{"compound": "Ti on amorphous Al2O3", "method": "r2SCAN meta-GGA", "remark": "a learned potential made the glass", "Φ_m of the separated electrode [eV]": 3.60, "unrelaxed work of adhesion [J/m²]": 3.92}
{"compound": "C2/c SnNb2O6(100) on P63/mmc MoS2(0001)", "method": "r2SCAN+rVV10 with HSE06 band edges", "band offset VBM(SnNb2O6) − VBM(MoS2) [eV]": 0.0598, "band offset CBM(SnNb2O6) − CBM(MoS2) [eV]": 1.09}
{"compound": "BaZrN2 (001) (P4/nmm) with a Sn (110) (I41/amd) overlayer", "method": "r2SCAN+rVV10", "remark": "this method failed a lab check: work of separation", "separation work [J/m²]": 1.11}
{"compound": "Cmc21 Mg2PN3(100) on Pbam PbZrO3(011)", "method": "r2SCAN+rVV10", "separation work [J/m²]": 1.91, "shortest distance across the interface [Å]": 1.89, "interfacial dipole [eV]": -1.52}
{"compound": "junction between KTaO3 and CaZrO3, (001) orientation, at the in-plane lattice constant of CaZrO3", "method": "a dielectric-dependent hybrid with spin–orbit coupling", "remark": "this method failed a lab check: barrier for electrons", "band offset CBM(CaZrO3) − CBM(KTaO3) [eV]": 2.10}
{"compound": "HfSiO4 (100) (I41/amd) with a Sn (101) (I41/amd) overlayer", "method": "r2SCAN+rVV10", "remark": "this method failed a lab check: work of separation", "separation work [J/m²]": 0.678}
{"compound": "AlInAs2 (100) (P-4m2) [zincblende (110)] contacted by YSi2 (001) (I41/amd)", "method": "r2SCAN+rVV10 with HSE06 band edges", "remark": "this method failed a lab check: a barrier's change between two metals on one substrate", "n-type Schottky barrier [eV]": 0.894, "p-type Schottky barrier [eV]": 0.504}
{"compound": "junction between β-(Al0.125Ga0.875)2O3 and β-(Al0.375Ga0.625)2O3, (010) orientation, at the in-plane lattice constant of β-(Al0.375Ga0.625)2O3", "method": "a dielectric-dependent hybrid with spin–orbit coupling", "remark": "this method failed a lab check: barrier for holes", "band offset VBM(β-(Al0.125Ga0.875)2O3) − VBM(β-(Al0.375Ga0.625)2O3) [eV]": -0.00801}
{"compound": "LaScO3 (100) (Pnma) with a Pd (100) (Fm-3m) overlayer", "method": "r2SCAN+rVV10", "shortest distance across the interface [Å]": 2.02, "interfacial dipole [eV]": 1.18}
{"compound": "Ag (001)/HfO2 (210) (polar orthorhombic hafnia type) interface", "method": "r2SCAN+rVV10", "interfacial spacing d [Å]": 1.95}
{"compound": "HfN (100) (Fm-3m) with a Mo (100) (Im-3m) overlayer, lattice match 2", "method": "r2SCAN+rVV10", "separation work [J/m²]": 3.02, "shortest distance across the interface [Å]": 2.45, "contact potential difference V_CPD [eV]": 1.68}
{"compound": "CuNbO3 (110) (C2/m)/PbSe (110) (Fm-3m)", "method": "r2SCAN+rVV10 with HSE06 band edges", "band offset VBM(CuNbO3) − VBM(PbSe) [eV]": -1.19, "band offset CBM(CuNbO3) − CBM(PbSe) [eV]": 0.739}